formula; symmetry; theory; V/N [Å^3/atom]
Cu5AgSn2; Pmm2; GGA-PBE; 15.5